First-principles data

Ca3NS [C2/c]; r2SCAN shifted to the HSE06 gap; refractive index extrapolated to infinite wavelength 2.59; high-frequency dielectric constant 6.72; n(589 nm) 2.48; static electronic birefringence 0.163; birefringence Δn at 589 nm 0.551; threshold energy for direct absorption of 1 per micrometer 1.08 eV
LiNbSiO5 [C2/c]; r2SCAN shifted to the HSE06 gap; refractive index extrapolated to infinite wavelength 1.91; high-frequency dielectric constant 3.65; n(589 nm) 1.96; static electronic birefringence 0.118; birefringence Δn at 589 nm 0.134; ν_d 26
silver magnesium titanium sulfide Ag2MgTiS4 [I-4]; r2SCAN shifted to the HSE06 gap; refractive index extrapolated to infinite wavelength 2.49; high-frequency dielectric constant 6.22; n(589 nm) 2.77; static electronic birefringence 0.065; birefringence Δn at 589 nm 0.087; threshold energy for direct absorption of 1 per micrometer 2.77 eV
elpasolite Cs2NaYF6 [Fm-3m]; r2SCAN shifted to the HSE06 gap; refractive index extrapolated to infinite wavelength 1.50; high-frequency dielectric constant 2.25; n(589 nm) 1.51; ν_d 88; threshold energy for direct absorption of 1 per micrometer 9.36 eV; computed excess of the optical onset over the energy gap 0.05 eV
SrCa2SbO6 [P1]; r2SCAN shifted to the HSE06 gap; refractive index extrapolated to infinite wavelength 1.96; high-frequency dielectric constant 3.84; n(589 nm) 2.17; static electronic birefringence 0.367; birefringence Δn at 589 nm 0.474; threshold energy for direct absorption of 1 per micrometer 1.99 eV
thallium lanthanum neptunium selenide Tl3LaNp2Se6 [C2/m]; r2SCAN+rVV10 shifted to the HSE06 gap; refractive index extrapolated to infinite wavelength 2.71; high-frequency dielectric constant 7.37; n(589 nm) 3.10; static electronic birefringence 0.136; birefringence Δn at 589 nm 0.416; threshold energy for direct absorption of 1 per micrometer 2.36 eV
cesium uranium plutonium oxide Cs2U3PuO12 [R-3m]; r2SCAN shifted to the HSE06 gap; refractive index extrapolated to infinite wavelength 1.96; high-frequency dielectric constant 3.83; n(589 nm) 2.01; static electronic birefringence 0.055; birefringence Δn at 589 nm 0.062; ν_d 23
lithium tantalum fluoride LiTaF6 [R-3]; r2SCAN shifted to the HSE06 gap; refractive index extrapolated to infinite wavelength 1.49; high-frequency dielectric constant 2.22; n(589 nm) 1.50; static electronic birefringence 0.000; birefringence Δn at 589 nm 0.000; ν_d 68
MgMn2(PO4)2 [C2]; r2SCAN+U shifted to the HSE06 gap; refractive index extrapolated to infinite wavelength 1.69; high-frequency dielectric constant 2.85; n(589 nm) 1.70; static electronic birefringence 0.008; birefringence Δn at 589 nm 0.008; ν_d 60
β-NH4LiSO4 [Pna2_1]; r2SCAN shifted to the HSE06 gap; refractive index extrapolated to infinite wavelength 1.51; high-frequency dielectric constant 2.29; n(589 nm) 1.52; static electronic birefringence 0.016; birefringence Δn at 589 nm 0.017; ν_d 85 [lab value: refractive index = 1.437 (at 589 nm, only one index listed), size of the birefringence = 0.002 (single crystal, at 589 nm)]
Bi3OBr7 [P3m1]; r2SCAN+rVV10 shifted to the HSE06 gap; refractive index extrapolated to infinite wavelength 2.31; high-frequency dielectric constant 5.35; n(589 nm) 2.47; static electronic birefringence 0.082; birefringence Δn at 589 nm 0.103; ν_d 11
Cs3SiF7 [P4/mbm]; r2SCAN shifted to the HSE06 gap; refractive index extrapolated to infinite wavelength 1.48; high-frequency dielectric constant 2.20; n(589 nm) 1.49; static electronic birefringence 0.001; birefringence Δn at 589 nm 0.001; ν_d 95